Simulation summary

We ran DFT-LDA on the (001) surface of GeSiN2O in P21 (19.2 Å film) and found that its E$_{vac}$ − E$_{CBM}$ is 4.0 eV.

When neutral Va$_{\mathrm{Ti}}$ (site 1 of 2) in ordered Zr$_{0.4}$Ti$_{0.6}$N in R$\bar{3}$m, #166 (40-site supercell, all Δμ = 0 relative to the elemental phases) is calculated with DFT (PBEsol), the E$_{f}$ is 4.1 eV.

We ran DFT (PBEsol) on the (001) surface of tetragonal WSi2 in I4/mmm (3.9 Å film) and found that its surface energy σ is 2.7 J m-2.

We ran DFT (PBE) on Hf$_{\mathrm{Sc}}$ in ScAlO$_{3}$ perovskite (1-in-8 replacement) (remark: doubtful) and found that its net spin magnetic moment per cell is 0.000 Bohr magnetons and its highest spin magnetic moment among all atomic sites is 0.000 Bohr magnetons.